{"formula": "CuHf2Ru", "sg": "Fm-3m", "xc": "r2SCAN meta-GGA", "N(E) within ~0.2 eV of E_F [states/eV per atom]": 0.672, "⟨v_F⟩ [10⁵ m/s]": 3.915}
{"formula": "Hf3W2", "sg": "R-3m", "case": "in the Ta3W2 lattice", "xc": "HSE06 hybrid DFT", "calculated E_gap [eV]": 0.00}
{"formula": "Pb5SeTe4", "sg": "R-3m", "xc": "optB86b-vdW", "remark": "doubtful: it includes the strain energy of another functional's geometry", "enthalpy of formation [eV per atom]": -0.43}
{"formula": "CdO4PRb", "sg": "I-4", "xc": "r2SCAN meta-GGA", "remark": "doubtful", "hole effective mass (harmonic mean over directions) [m₀]": 5.674}
{"formula": "LaO4Sb", "sg": "I4_1/a", "xc": "SG4", "hole effective mass (harmonic mean over directions) [m₀]": 3.732, "elastic stiffness c11 [GPa]": 191.6, "elastic stiffness c12 [GPa]": 123.4, "elastic stiffness c13 [GPa]": 72.51, "elastic stiffness c33 [GPa]": 162.0}
{"formula": "Al3O7P", "sg": "R3m", "xc": "r2SCAN+D4", "hole effective mass (harmonic mean over directions) [m₀]": 2.738}
{"formula": "Al3N4Sc", "sg": "P3m1", "case": "ε_biax = -2% in the (0001) plane", "xc": "PBEsol on HSE06 bands with spin–orbit coupling", "directionally averaged electron mobility at room temperature [cm²/Vs]": 36.39, "average electron mobility μ_e parallel to the strain plane at room temperature [cm²/Vs]": 54.43, "cross-plane electron mobility (normal to the strained plane, 300 K) [cm²/Vs]": 0.306, "one-third of the trace of the hole mobility tensor at room temperature [cm²/Vs]": 60.68, "hole mobility at room temperature averaged over directions in the strained plane [cm²/Vs]": 55.80, "hole mobility perpendicular to the strained plane at room temperature [cm²/Vs]": 70.44}
{"formula": "Ca3GeO5", "sg": "P-43m", "xc": "SevenNet-l3i5 (machine-learned potential)", "speed of sound (longitudinal, polycrystalline) [km s⁻¹]": 6.039, "polycrystalline transverse sound velocity [km s⁻¹]": 2.688, "Debye temperature from elastic constants [K]": 368.4}